Calculated properties

Q: What does r2SCAN give for S-site Cl (Cl_S) (next to 1 Cu, 1 Hf and 2 Sc) in ScCuHfS4 (Imma, No. 74) (1-in-16 replacement)?
A: The unit-cell edge length a is 7.374 angstrom, the cell length b is 7.311 angstrom, the lattice parameter c is 10.42 angstrom, the doped-site bond distance d_avg, averaged over the 4 nearest neighbours is 2.687 angstrom and the ΔV_atom/V_atom is 0.121 %.

Q: What does HSE06 give for Pb4Zr3TiO12 (Cm, No. 8)?
A: The unit-cell edge length a is 11.70 angstrom, the cell length b is 11.59 angstrom, the lattice parameter c is 4.186 angstrom and the lattice parameter β (conventional cell) is 91.15 degrees.

Task: estimate the r2SCAN result for Zn-site Cu (Cu_Zn) (site 6 of 8) in ordered ZnS0.375Te0.625 (Pm, No. 6) (1-in-16 replacement).
Answer: unit-cell edge length a 9.848 angstrom, cell length b 4.081 angstrom, lattice parameter c 9.864 angstrom, doped-site bond distance d_avg, averaged over the 4 nearest neighbours 2.479 angstrom and ΔV_atom/V_atom -1.138 %

Q: What does r2SCAN give for Ga3Al2BAs6 (P3m1, No. 156)?
A: The unit-cell edge length a is 3.919 angstrom and the lattice parameter c is 19.25 angstrom.

Task: estimate the r2SCAN result for Pd substituting for Au in LaAu2Ge2 (I4/mmm) (1 in 10).
Answer: unit-cell edge length a 4.456 angstrom, lattice parameter c 10.46 angstrom, doped-site bond distance d_avg, averaged over the 4 nearest neighbours 2.559 angstrom and ΔV_atom/V_atom -0.730 %

Q: What does r2SCAN give for Al-site Cd (Cd_Al) (4-fold site) in MgInAlO4 (Cm, No. 8) (1-in-4 replacement)?
A: The unit-cell edge length a is 10.47 angstrom, the cell length b is 6.203 angstrom, the lattice parameter c is 6.075 angstrom, the doped-site bond distance d_avg, averaged over the 4 nearest neighbours is 2.159 angstrom and the ΔV_atom/V_atom is 4.544 %.

Q: What does HSE06 give for Cs4RuO4 (I4/m, No. 87) (remark: not the ground state)?
A: The unit-cell edge length a is 8.696 angstrom, the lattice parameter c is 5.992 angstrom, the theoretical density is 5.106 g/cm3, the average nearest-neighbour interatomic distance is 2.282 angstrom and the smallest interatomic separation is 1.885 angstrom.

Q: What does r2SCAN give for Sn substituting for Al in ScAgZnAl (F-43m) (1 in 8)?
A: The unit-cell edge length a is 6.498 angstrom, the doped-site bond distance d_avg, averaged over the 8 nearest neighbours is 2.912 angstrom and the ΔV_atom/V_atom is 1.424 %.

Q: What does r2SCAN give for Ag-site Mn (Mn_Ag) (site 1 of 2) in BeAg2SiSe4 (I-4, No. 82) (25% Mn-doped)?
A: The unit-cell edge length a is 5.829 angstrom, the lattice parameter c is 10.50 angstrom, the doped-site bond distance d_avg, averaged over the 4 nearest neighbours is 2.530 angstrom and the ΔV_atom/V_atom is -0.231 %.

Q: What does PBEsol give for GaAlAs2 (P1)?
A: The unit-cell edge length a is 4.024 angstrom, the cell length b is 6.964 angstrom and the lattice parameter c is 10.63 angstrom.

Task: estimate the r2SCAN result for Y-site La (La_Y) in YMnNi4 (F-43m, No. 216) (1-in-4 replacement).
Answer: unit-cell edge length a 6.922 angstrom, doped-site bond distance d_avg, averaged over the 16 nearest neighbours 2.946 angstrom and ΔV_atom/V_atom 1.504 %

Task: estimate the r2SCAN result for BaScAu (P4/nmm, No. 129).
Answer: unit-cell edge length a 4.877 angstrom and lattice parameter c 7.609 angstrom

Task: estimate the r2SCAN result for CuNiZn2Ge (P2/m, No. 10).
Answer: unit-cell edge length a 5.048 angstrom, cell length b 3.990 angstrom, lattice parameter c 6.893 angstrom, theoretical density 7.791 g/cm3, average nearest-neighbour interatomic distance 2.425 angstrom and lattice parameter β (conventional cell) 90.22 degrees

Task: estimate the r2SCAN result for Y-site Sb (Sb_Y) in 2H-YCuO2 (1-in-8 replacement).
Answer: unit-cell edge length a 3.537 angstrom, lattice parameter c 11.36 angstrom, doped-site bond distance d_avg, averaged over the 6 nearest neighbours 2.316 angstrom and ΔV_atom/V_atom 0.480 %

Task: estimate the r2SCAN result for Sn5Ge4Si3 (Cm, No. 8).
Answer: unit-cell edge length a 15.75 angstrom, cell length b 4.212 angstrom and lattice parameter c 10.13 angstrom

Q: What does r2SCAN give for Y2Hf2Ir3 (R-3m, No. 166)?
A: The unit-cell edge length a is 4.593 angstrom, the lattice parameter c is 24.05 angstrom, the theoretical density is 12.60 g/cm3, the average nearest-neighbour interatomic distance is 2.818 angstrom and the smallest interatomic separation is 2.764 angstrom.

Q: What does r2SCAN give for Pb-site Bi (Bi_Pb) in PbCdSe2 (P6_3mc, No. 186) (1-in-8 replacement)?
A: The unit-cell edge length a is 4.233 angstrom, the lattice parameter c is 15.72 angstrom, the doped-site bond distance d_avg, averaged over the 3 nearest neighbours is 2.774 angstrom and the ΔV_atom/V_atom is -0.465 %.

Q: What does r2SCAN give for Fe2P-type MnFeP?
A: The unit-cell edge length a is 6.105 angstrom and the lattice parameter c is 3.204 angstrom.

Task: estimate the r2SCAN result for Ga-site In (In_Ga) in chalcopyrite CuGaS2 (1-in-8 replacement).
Answer: unit-cell edge length a 5.343 angstrom, lattice parameter c 10.60 angstrom, doped-site bond distance d_avg, averaged over the 4 nearest neighbours 2.458 angstrom and ΔV_atom/V_atom 1.728 %

Task: estimate the HSE06 result for Ge-site Sb (Sb_Ge) in Zr2TiGeO8 (P2, No. 3) (1-in-4 replacement).
Answer: unit-cell edge length a 5.470 angstrom, cell length b 5.483 angstrom, lattice parameter c 5.778 angstrom, doped-site bond distance d_avg, averaged over the 6 nearest neighbours 2.062 angstrom and ΔV_atom/V_atom 2.031 %

Task: estimate the r2SCAN result for Zr-site Hf (Hf_Zr) (15-fold site) in Zr2CoGe2 (C2/m, No. 12) (25% Hf-doped).
Answer: unit-cell edge length a 9.865 angstrom, cell length b 3.959 angstrom, lattice parameter c 9.608 angstrom, doped-site bond distance d_avg, averaged over the 15 nearest neighbours 3.026 angstrom and ΔV_atom/V_atom -0.809 %

Q: What does r2SCAN give for Al-site Cr (Cr_Al) in MoSi2-type Au2Al (I4/mmm, No. 139) (1-in-9 replacement)?
A: The unit-cell edge length a is 3.330 angstrom, the lattice parameter c is 8.883 angstrom, the doped-site bond distance d_avg, averaged over the 14 nearest neighbours is 2.950 angstrom and the ΔV_atom/V_atom is 0.266 %.

Task: estimate the r2SCAN result for Pd substituting for Ni in HfNi4Au (F-43m) (1 in 16).
Answer: unit-cell edge length a 6.790 angstrom, doped-site bond distance d_avg, averaged over the 6 nearest neighbours 2.466 angstrom and ΔV_atom/V_atom 1.798 %

Q: What does r2SCAN give for ordered In0.6Ga0.4Sb (Cm, No. 8)?
A: The unit-cell edge length a is 7.809 angstrom, the cell length b is 22.62 angstrom and the lattice parameter c is 4.508 angstrom.